Computed values

We ran HSE06 on the (110) surface of MgPtCuIn (F-43m) (11.2 Å film) and found that its theoretical VBM–CBM gap is 0.0 eV.
We ran N12 on B(Si) in zircon (ZrSiO4) (1/8 substitution) and found that its net spin magnetization integrated over the cell is 1 μ_B and its maximum local spin moment is 0.194 μ_B.
We ran SOGGA on O substituting for F in MgTl2MnF6 (Fm-3m) (1 in 18) (remark: doubtful: it includes the strain energy of another functional's geometry) and found that its energy of substitution is 1.8 eV.
We ran PBEsol on a neutral Ge-on-Ni antisite (4-fold site) in Ca2AuNi3Ge4 (P-4m2) (30-atom cell) and found that its electronic DOS in a window of about ±0.4 eV centered on the Fermi energy is 0.445 states/eV per atom.
We ran r²SCAN on a (100) slab of Ag2 O4 Si1 Zn1 (I-4) (4.9-Å-thick slab) and found that its ionization potential is 5.6 eV.
We ran PBEsol on Co(Ni) (q = 0) in Co2 Ni1 Ti1 (P4/mmm) (supercell size: 32 atoms) and found that its electronic DOS in a window of about ±0.4 eV centered on the Fermi energy is 1.020 states/eV per atom, its spin polarization around the Fermi energy is -43.93 %, its net spin magnetization integrated over the cell is 14 μ_B and its maximum local spin moment is 0.946 μ_B.
We ran r²SCAN on a (001) slab of Ga6 Ir4 Y1 (I-42m) (4.6-Å-thick slab) and found that its ⟨dNN⟩ is 2.503 Å, its z_max − z_min of the slab's atomic positions is 3.657 Å and its shortest nearest-neighbor distance is 2.441 Å.
We ran PBEsol+SOC on Li2IrI3Br3 (P1) and found that its electronic DOS in a window of about ±0.4 eV centered on the Fermi energy is 0.480 states/eV per atom.
When a (110) film of Pd2 Sn1 Ti1 (about 9 Å thick, with platinum in place of the outermost palladium) is calculated with r²SCAN, the electron work function is 4.4 eV.
When a (010) slab of Al1 Ga3 In1 P5 (Cm) (3.9-Å-thick slab) is calculated with r²SCAN+D4, the ionization potential is 5.9 eV.
We ran HSE06 on LaCo2Ga5 (Immm) and found that its electronic DOS in a window of about ±0.4 eV centered on the Fermi energy is 0.398 states/eV per atom.
When H(i) (q = 0) in Nb2 Ti3 (I4/mmm) (supercell size: 25 atoms) is calculated with r²SCAN, the electronic DOS in a window of about ±0.4 eV centered on the Fermi energy is 1.347 states/eV per atom.